Computed values

compound & symmetry & system & theory & remark & result \\
\hline
cubic zirconium nitride & No. 225 & Co substituting for Zr at the cation-centred (111) coherent twin boundary & DFT (r2SCAN) & - & net atomic charge of Co from Bader analysis, site nearest the fault plane 0.46 e; nearest-neighbor distance of Co on the site nearest the fault plane 2.03 Å; Bader charge on Co in the bulk-like region far from the fault 0.82 e; nearest-neighbor distance of Co far from the fault 2.301 Å; defect relaxation volume away from the fault, in the bulk-like region -3.4 Å^3 \\
interstitially incorporated Co in amorphous Al$_3$O$_3$N & - & charge 0, mean over cells & DFT (r2SCAN) & a learned potential made the glass & Bader charge of Co in the initial state of the migration -0.07 e; total magnetisation at the starting point of the migration path 1 Bohr magnetons; Co nearest-neighbor distance before migration 1.89 Å; strain energy of the amorphous host at the initial state of the hop 2.25 eV \\